Simulation summary

| Crystal | Space group | System | Method | Remark | Result |
|---|---|---|---|---|---|
| B2 TiAl | Pm-3m | - | AM05+SOC | - | N(E) within ~0.2 eV of E_F 1.194 states/eV per atom |
| orthorhombic AlAg2La2 | No. 71 | - | HSE06 hybrid DFT | - | N(E) within ~0.2 eV of E_F 0.717 states/eV per atom |
| tetragonal ZnZr4Hf | No. 123 | - | optB88-vdW | - | N(E) within ~0.2 eV of E_F 1.330 states/eV per atom |
| rhombohedral GaCuPdBa | No. 160 | -3% (0001) biaxial strain | HSE06 hybrid DFT | - | N(E) within ~0.2 eV of E_F 0.579 states/eV per atom; average electron speed at the Fermi level 5.588 10⁵ m/s; mean biaxial stress (tension positive) -4.478 GPa |
| Zr2P2O | C2/m | -2% biaxial strain in the (100) plane | SG4 | - | N(E) within ~0.2 eV of E_F 0.186 states/eV per atom; ΔE vs. the undeformed cell 11.26 meV atom⁻¹; mean biaxial stress (tension positive) -5.027 GPa |
| W2MoSi | Ama2 | - | optB88-vdW | doubtful | N(E) within ~0.2 eV of E_F 0.469 states/eV per atom |
| tetragonal Pd3RhSc4 | No. 123 | - | HSE06 hybrid DFT | doubtful | N(E) within ~0.2 eV of E_F 0.430 states/eV per atom |
| rock-salt ZrN | Fm-3m | - | HSE06 hybrid DFT | - | N(E) within ~0.2 eV of E_F 0.279 states/eV per atom; average electron speed at the Fermi level 12.02 10⁵ m/s |
| CaScTiPt2 | I-4m2 | - | HSE06 hybrid DFT | - | N(E) within ~0.2 eV of E_F 0.700 states/eV per atom; G_Hill 26.98 GPa; polycrystalline Young's modulus (Hill) 74.64 GPa; elastic modulus C11 127.2 GPa; elastic modulus C12 100.4 GPa; elastic modulus C13 89.37 GPa |
| In2SnGeTe4 | P2/m | - | WC | - | N(E) within ~0.2 eV of E_F 0.432 states/eV per atom |
| cubic ordered Ta0.5Nb0.5Cr2 | No. 216 | constrained to the HfNbCr4 lattice | DFT-LDA | - | N(E) within ~0.2 eV of E_F 1.127 states/eV per atom |
| β-zirconium monosilicide | - | - | DFT-LDA | - | N(E) within ~0.2 eV of E_F 0.272 states/eV per atom; average electron speed at the Fermi level 5.091 10⁵ m/s |
| rhombohedral Sc2GeSe | No. 166 | - | SCAN | - | N(E) within ~0.2 eV of E_F 0.170 states/eV per atom; average electron speed at the Fermi level 5.583 10⁵ m/s |
| hexagonal AlNiSc | No. 189 | - | HSE12s | - | N(E) within ~0.2 eV of E_F 0.596 states/eV per atom |
| tetragonal SnAuCu | No. 139 | +0.5% (001) biaxial strain | DFT (PBEsol) | - | N(E) within ~0.2 eV of E_F 0.294 states/eV per atom; ΔE vs. the undeformed cell 0.380 meV atom⁻¹; mean biaxial stress (tension positive) 0.547 GPa |
| In3BN2P2 | P-4m2 | - | r2SCAN meta-GGA | - | N(E) within ~0.2 eV of E_F 0.094 states/eV per atom; G_Hill 53.88 GPa; polycrystalline Young's modulus (Hill) 140.2 GPa; elastic modulus C11 189.2 GPa; elastic modulus C12 60.24 GPa; elastic modulus C13 92.83 GPa |